Simulation summary

Ba2B3S6Br (P-1, triclinic) was studied in r²SCAN, where its electronic permittivity by r2SCAN equals 3.84.

Cd(NO3)Br (Pc) was studied in r²SCAN, where its electronic permittivity by r2SCAN equals 3.18.

Within r²SCAN, Cd(OH)F (Pmn21) is found to have an electronic permittivity by r2SCAN of 2.91.

Within r²SCAN, KNa2BP2 (Pnnm, orthorhombic) is found to have an electronic permittivity by r2SCAN of 4.29.

Within r²SCAN, ZnHf(BO3)2 (R-3) is found to have an electronic permittivity by r2SCAN of 3.61.

magnesium dithiocyanate (C2/m, monoclinic) was studied in r²SCAN, where its electronic permittivity by r2SCAN equals 3.06.

Within r²SCAN, NaZr2N3 (Immm) is found to have an electronic permittivity by r2SCAN of 8.79.

Within r²SCAN, Tl8B2Se6BrCl (R3m, rhombohedral) is found to have an electronic permittivity by r2SCAN of 6.67.

Within r²SCAN, TiSnF6 (R-3) is found to have an electronic permittivity by r2SCAN of 3.24.

Within r²SCAN, Ce3GeO8 (I-42m, tetragonal) is found to have an electronic permittivity by r2SCAN of 6.42.

chalcopyrite copper aluminium disulphide was studied in r²SCAN, where its electronic permittivity by r2SCAN equals 6.00.

Within r²SCAN, KIBr4 (I4/mcm, tetragonal) is found to have an electronic permittivity by r2SCAN of 4.62.

Within r²SCAN, thallium monofluoride (P4/nmm, tetragonal) is found to have an electronic permittivity by r2SCAN of 4.47.

trirutile Al2TeO6 was studied in r²SCAN, where its electronic permittivity by r2SCAN equals 3.54.

Within r²SCAN, Cs4MgBr6 (R-3c, rhombohedral) is found to have an electronic permittivity by r2SCAN of 2.66.

Experiment gives PbTiO3 (P4mm) an electronic permittivity of 7 (300 K). lead(II) titanate (Amm2, orthorhombic) was studied in r²SCAN, where its electronic permittivity by r2SCAN equals 6.40.

Within r²SCAN, Tl2SnBr2F4 (C2/m, monoclinic) is found to have an electronic permittivity by r2SCAN of 3.34.

Au2S (Pbcm) was studied in r²SCAN, where its electronic permittivity by r2SCAN equals 7.94.

cesium sodium indium chloride (Fm-3m, cubic) was studied in r²SCAN, where its electronic permittivity by r2SCAN equals 2.81.

RbAg2PO4 (I-42m, tetragonal) was studied in r²SCAN, where its electronic permittivity by r2SCAN equals 3.36.

Within r²SCAN, inverse spinel magnesium gallium oxide (Imma, orthorhombic) is found to have an electronic permittivity by r2SCAN of 3.58.

BTON (P4mm, tetragonal) was studied in r²SCAN, where its electronic permittivity by r2SCAN equals 5.40.

Within r²SCAN, Ag2ZrBr6 (P-31c, trigonal) is found to have an electronic permittivity by r2SCAN of 4.88.

RbZn2(BO3)Br2 (R32) was studied in r²SCAN, where its electronic permittivity by r2SCAN equals 2.55.

demicheleite-(I) (BiSI) (Pnma) was studied in r²SCAN, where its electronic permittivity by r2SCAN equals 8.66.

BaTh(BO3)2 (R-3, rhombohedral) was studied in r²SCAN, where its electronic permittivity by r2SCAN equals 3.06.

Within r²SCAN, RbC2O2 (C2/m) is found to have an electronic permittivity by r2SCAN of 2.60.

KAg2SbS4 (I-42m) was studied in r²SCAN, where its electronic permittivity by r2SCAN equals 5.92.

Within r²SCAN, Na3Ga5S6 (C2/m) is found to have an electronic permittivity by r2SCAN of 5.43.

Cu3NbSe2S2 (Cmm2, orthorhombic) was studied in r²SCAN, where its electronic permittivity by r2SCAN equals 6.77.

Li6AgBiO6 (R-3m, rhombohedral) was studied in r²SCAN, where its electronic permittivity by r2SCAN equals 4.44.

Within r²SCAN, Na2HgSiS4 (I-4) is found to have an electronic permittivity by r2SCAN of 4.49.